Crystal  Space group  Functional  Result
rhombohedral Al2 C3 W5  R$\bar{3}$m, rhombohedral  r2SCAN meta-GGA  average DOS within approximately ±0.2 eV of the Fermi level 0.638 states/eV per atom
tetragonal C2 Ge1 Mn6 Si1  I$\bar{4}$2m, tetragonal  BEEF-vdW  average DOS within approximately ±0.2 eV of the Fermi level 0.660 states/eV per atom; spin polarisation near the Fermi level 1.19 %; largest local magnetic moment (spin contribution) 2.693 μ_B